{"compound": "silicon (111) terminated atop every surface silicon atom by hydrogen, with 7.8 hydrogen per nm² exchanged for fluorine", "system": "one impact of a neutral 25 eV Ar atom, perpendicular incidence, path 1.72 Å from F lying 1.6 Å above the top and 1.72 Å from Si lying at the top itself, slab temperature 0 K, depths referenced to the highest host atom, positive downward", "method": "r2SCAN molecular dynamics", "remark": "one trajectory, not a mean", "E_kin of the slab at 295.6 fs [eV]": 5.69, "E_kin of the slab at 379.6 fs [eV]": 5.68}
{"compound": "fluorinated (1̄11) facet of m-HfO₂ carrying 18.3 F per nm²", "system": "one impact of a neutral 50 eV Ne atom, polar angle 0°, aim 0.1 Å from highest Hf, trajectory clearing F at 1.8 Å above the top by 0.54 Å and Hf at the top by 0.10 Å, T_slab = 0 K, depth origin at the host's highest atom, positive downward", "method": "r2SCAN molecular dynamics", "remark": "one trajectory, not a mean", "E_kin of the slab at 26 fs [eV]": 20.92, "E_kin of the slab at 46.9 fs [eV]": 19.15, "E_kin of the slab at 66.9 fs [eV]": 18.85, "E_kin of the slab at 80.2 fs [eV]": 16.58, "E_kin of the slab at 100 fs [eV]": 11.96, "E_kin of the slab at 141 fs [eV]": 11.60}
{"compound": "clean Ru(0001) surface", "system": "one impact of a neutral 50 eV Ar atom, at normal incidence, aiming point 0.1 Å from the center of the largest gap between surface atoms, line of incidence 1.46 and 1.58 Å from two surface Ru atoms, substrate at 0 K, depths relative to the highest substrate atom, positive into the substrate", "method": "r2SCAN molecular dynamics", "remark": "one trajectory, not a mean", "E_kin of the slab at 0.8 fs [eV]": 0.00, "E_kin of the slab at 5 fs [eV]": 0.00, "E_kin of the slab at 9.2 fs [eV]": 0.00, "E_kin of the slab at 13.4 fs [eV]": 0.00, "E_kin of the slab at 17.8 fs [eV]": 0.05, "E_kin of the slab at 22.6 fs [eV]": 1.13}
{"compound": "restructured a-Si₃N₄ with NH₂ and NH", "system": "one impact of a neutral 5 eV Cl atom, normal impact, in-plane distance from the aim point 1.12 Å for N (depth 4.2 Å) and 0.41 Å for Si (depth 5.2 Å), sample at 0 K, depths referenced to the topmost host atom, negative outward", "method": "r2SCAN molecular dynamics", "remark": "one trajectory, not a mean; a learned potential made the glass", "E_kin of the slab at 74.8 fs [eV]": 0.92, "E_kin of the slab at 85.3 fs [eV]": 1.22, "E_kin of the slab at 131.8 fs [eV]": 1.56, "E_kin of the slab at 182.8 fs [eV]": 1.74, "E_kin of the slab at 253.3 fs [eV]": 1.47, "E_kin of the slab at 310.3 fs [eV]": 1.41}